Computed values

Q: What does r²SCAN give for an O atom (bonded to 3 Ga; 3.97 Å from the defect) at interstitial H (charge -1; as a hydroxyl; nearest metals Ga at 2.4 Å, In at 2.4 Å, Zn at 2.4 Å, In at 2.7 Å and Ga at 3.4 Å) in a-InGaZnO₄ cooled at a rate of 3 × 10¹² K/s (remark: such values missed their lab check; a learned potential made the glass; metals trap two of the electrons, and in HSE06 such forms are almost never as stable as charge +1; includes a lasting rearrangement of the glass)?
A: The quadrupole coupling C_Q of ¹⁷O is 4.58 MHz and the field-gradient asymmetry η is 0.18.